{"formula": "α-Al2O3", "sg": "R-3c", "case": "Na on Al's site, net spin 2 μB at charge 0 and 1 μB at charge -1", "xc": "HSE06", "remark": "the carrier changes its orbital on the way; such barriers missed their lab check, and real ones can be far lower", "hole capture barrier from Marcus theory (initial charge state -1) [eV]": 0.00}
{"formula": "4H-carborundum", "sg": "P63mc, hexagonal", "case": "Pd-on-Si substitution (PdSi), 4H polytype, charge -1, spin 3/2, on the hexagonal site of Si, about C3v symmetry, nucleus: C with 3 Si at 1.84 Å and 1 Pd at 2.08 Å, 2.08 Å from the atom with the most spin, mean of 3 alike", "xc": "HSE06", "smallest-magnitude principal component of the carbon-13 HFC tensor [MHz]": 5.67, "intermediate-magnitude principal value of the ¹³C hyperfine tensor [MHz]": 5.90, "¹³C hyperfine tensor eigenvalue with the largest absolute value [MHz]": 31.2, "core-polarization contribution to the ¹³C isotropic hyperfine coupling constant [MHz]": -11.4}
{"formula": "single Cu atom adsorbed on Au(100)", "xc": "RPBE", "remark": "the same calculation in r2SCAN+rVV10 missed its lab check on metal adatoms", "adatom adsorption energy, E_ads = E(slab+atom) − E(slab) − E(atom) [eV]": -2.640}
{"formula": "h-La2O3(0001), bare", "case": "etch step Br2(g) → Br and Br, at the surface (Br2 breaking its Br-Br bond), simulation box with 1.20 nm² in-plane area", "xc": "rev-vdW-DF2//r2SCAN+rVV10", "remark": "not checked against measurements", "energy change on adsorption of the intact reactant (negative if bound) [eV]": -1.13, "reaction energy ΔE_r (product relative to isolated reactants) [eV]": -0.93}
{"formula": "wurtzite zinc monoxide", "case": "Ba-on-Zn substitution (BaZn), zero net charge", "xc": "r2SCAN", "off-center displacement of Ba [Å]": 0.07}
{"formula": "hydroxylated monoclinic HfO2(-111) with 2.3 terminal and 2.3 bridging OH/nm²", "case": "reaction O-Si(OEt)3* + H2O → O-Si(OH)(OEt)2* + EtOH (co-reactant's ligand exchange; following O-H* + Si(OEt)4 → O-Si(OEt)3* + EtOH; the grafted Si is bonded to two O of the surface), slab model with a 1.31 nm² lateral cell", "xc": "r2SCAN+rVV10", "remark": "not checked against measurements; other bonds change too", "energy of reaction between isolated reactants and isolated products [eV]": 0.31, "pre-desorption reaction energy, from separated reactants to adsorbed products [eV]": -0.08, "desorption energy of the gaseous product [eV]": 0.38}
{"formula": "amorphous indium gallium zinc oxide with an atomic ratio of In:Ga:Zn = 1:3:6", "case": "O atom (bonded to 1 In, 1 Ga and 2 Zn; to 1 In, 1 Ga and 1 Zn without the defect; 2.59 Å from the defect) at an O vacancy with one H 4.0 Å away (charge -1; as H on metal; the missing O was bonded to 2 Ga and 2 Zn; the metals nearest to the vacant site are Ga at 1.3 Å, Zn at 1.8 Å, Zn at 2.0 Å, Zn at 3.1 Å and Ga at 3.6 Å)", "xc": "HSE06 on r2SCAN geometries", "remark": "such values missed their lab check; a learned potential made the glass; metals trap two of the electrons, and in HSE06 such forms are almost never as stable as charge +1; includes a lasting rearrangement of the glass", "¹⁷O quadrupolar coupling constant C_Q [MHz]": -2.86}
{"formula": "F-exchanged Ge(100)-(2×1):Cl (one Cl per dimer atom) with 4.7 Cl per nm² converted to F", "case": "removal of one surface atom as GeF4(g), periodic surface cell, 1.28 nm² in area", "xc": "RPBE//r2SCAN+rVV10", "remark": "not checked against measurements; an upper bound", "ΔE_removal at the most favorable site found, with any ligands drawn from the surface [eV]": 2.12}
{"formula": "fluorine-passivated Si(100)-2×1 surface with a single F on every dimer atom", "case": "C atom (bonded to 3 H and N; one of 8 alike) of intact adsorbed Ti(NMe2)4, adsorbed at a surface density of 0.85 × 10¹⁴ per cm²", "xc": "r2SCAN on r2SCAN+rVV10 geometries", "remark": "partly dissociated, with a bond stretched by over 18%; at best metastable, as a reacted form is lower", "atoms-in-molecules (AIM) charge on C in the ground state [e]": 0.37, "net Bader charge of the core-ionized carbon atom, core-hole charge included [e]": -0.77, "extra electrons in the adsorbate's Bader volumes with the core hole relative to the ground state (overestimate of charge transfer)": 0.12, "range of initial-state C 1s core-level shifts among like atoms (max − min) [eV]": 0.90}
{"formula": "initially bare α-MoO3(010), after replacing 3.1 O per nm² by S", "case": "1.29 nm² cell", "xc": "r2SCAN+rVV10", "remark": "the slab may be too thin", "⟨q_Bader⟩ before modification, surface Mo sites taking up 1 added S [e]": 2.80, "q_Mo from Bader analysis, averaged over surface Mo with 1 bonded added S, after modification [e]": 2.47, "pre-modification average Mo–O back-bond distance (bonds that remain unbroken) at surface Mo sites that bind 1 added S [Å]": 1.952, "mean Mo–O back-bond length after modification, intact back bonds of surface Mo bonded to 1 added S [Å]": 1.950}
{"formula": "the third transition state in the aqueous oxidation of the Si-H bond of SiH2(NH2)-H (a cluster model of hydrogen-rich nitride or polysilazane) by HO2⁻", "case": "3 further explicit waters, etchant at 1 mol/L, multistep oxidation; at this point: Si-O forms", "xc": "ωB97M-V/SMD//B3LYP-D4", "Wiberg bond order (WBO) of the silicon–hydrogen bond to the leaving group": 0.84, "IAO net charge q(Si) of the central atom [e]": 0.97, "IAO atomic charge on the departing H atom [e]": -0.26, "Wiberg bond index (WBI) for the incipient Si–O bond": 0.15}
{"formula": "free-standing rutile (P42/mnm) TiO2(001) slab with 10 cation layers", "case": "p(2×2), 2 × (3 O → 2 N) per face per 84 Å² cell", "xc": "r2SCAN+rVV10", "remark": "not checked against measurements", "average metal–oxygen bond distance for O bonded to 3 cations on the side with the lower vacuum level [Å]": 2.01, "average Bader charge of 3-fold cation-coordinated oxygen at the lower-vacuum-level surface [e]": -1.21}
{"formula": "gas-phase protolysis InCp + CH3OH → In(CH3O) + CpH", "xc": "PW6B95-D3(BJ)//ωB97X-D3(BJ)", "298 K reaction enthalpy [kJ mol⁻¹]": 77.2}
{"formula": "interstitial Mo in amorphous MgAl2O4", "case": "E_F at midgap", "xc": "HSE06 on r2SCAN geometries", "remark": "not checked against measurements; a learned potential made the glass; a higher charge may be more stable", "preferred charge state [e]": 3}
{"formula": "a free-standing (-111) film of 6 cation layers cut from monoclinic (P21/c) Hf0.5Zr0.5O2", "case": "Hf and Zr in alternate planes, bare, doped with 2 Dy for Hf and 1 O vacancy per 44 Å² cell, dopants in the second cation layer", "xc": "r2SCAN on r2SCAN+rVV10 geometries", "remark": "not checked against measurements; includes a move of the O vacancy to the surface", "solution energy per Dy, taking up bixbyite Dy2O3 and giving off monoclinic HfO2 [eV per Dy]": 0.237, "change in vacuum-level offset upon doping (face nearer the dopants minus far face) [eV]": -0.39}
{"formula": "HCOOH/Rh(100)", "xc": "rev-vdW-DF2", "vibrational zero-point energy change accompanying adsorption [eV]": 0.01, "net charge of the adsorbed species by Bader analysis [e]": -0.02, "change in work function due to adsorption of one adsorbate per 1.16 nm² [eV]": -0.57, "ω_max of the adsorbate (harmonic) [cm-1]": 3009}